Simulation summary

With r2SCAN+rVV10, we obtain for In at the Si position (In_Si) in Mn5Si3-type Ti5Si3 (site fraction 1/12) a near-Fermi-level density of states (DOS, window half-width ≈ 0.4 eV) of 0.648 states/eV per atom.
Calculations on B2 RhGa (110) (film 8.5 angstroms in thickness) with MACE-MPA-0 (machine-learned potential) yield an E_surf of 1.17 J m⁻².